| Formula | Case | Method | Remark | Result |
|---|---|---|---|---|
| free-standing (100) slab of antipolar orthorhombic (Pbca) ZrO2 with 6 cation layers | hkl for a 10.1 × 5.3 × 5.1 Å cell, ε_biax = -1.5%, bare | HSE06 on r2SCAN+rVV10 geometries | not checked against measurements; the k-mesh can miss a band edge | electron affinity (from the bulk band edge, mean of both faces) 2.90 eV |
| slab model of the monoclinic HfO2 (010) surface (P21/c, free-standing, 5 cation layers) | clean surface | r2SCAN+rVV10 | not checked against measurements; it may have no barrier to the lower form; only metastable; the k-mesh can miss a band edge | electron affinity (from the bulk band edge, face with the higher vacuum level) 3.71 eV; electron affinity (from the bulk band edge, face with the lower vacuum level) 3.64 eV |
| unsupported (111) nanosheet comprising 5 cationic layers of orthorhombic Pca21-Hf0.5Zr0.5O2 | both faces modified, each with 1 × (2 F replacing one O) per 45 Å² cell, Hf and Zr occupying alternate planes, polar along c | one-shot HSE06 on r2SCAN+rVV10 orbitals and geometries | not checked against measurements; the k-mesh can miss a band edge | electron affinity (from the bulk band edge, polarization's positive face) 2.40 eV; electron affinity (from the bulk band edge, polarization's negative face) 3.89 eV |
| 8-cation-layer rutile (P42/mnm) TiO2(100) slab in vacuum | clean surface | one-shot HSE06 on r2SCAN+rVV10 orbitals and geometries | not checked against measurements; one-shot gaps come out too wide in this compound; the k-mesh can miss a band edge | electron affinity (from the bulk band edge, mean of both faces) 4.58 eV |
| free-standing wz-AlN(0001) (bulk space group P6_3mc, thickness of 4 cation layers) | 2×2 cell, adsorbates: OH⁻ (positive face) and H⁺ (negative face), coverage 3 per 33 Å² on each face | r2SCAN+rVV10 | not checked against measurements; sensitive to the arrangement of H; the k-mesh can miss a band edge | electron affinity (from the bulk band edge, polarization's positive face) 0.83 eV; electron affinity (from the bulk band edge, polarization's negative face) -0.41 eV |
| substrate-free alpha-Ga2O3 film (R-3c corundum) with (10-10) orientation and 6 layers of cations | clean slab, indexed to a 5.0 × 5.0 × 13.4 Å bulk cell | one-shot HSE06 on r2SCAN+rVV10 orbitals and geometries | not checked against measurements; the k-mesh can miss a band edge | electron affinity (from the bulk band edge, mean of both faces) 4.15 eV |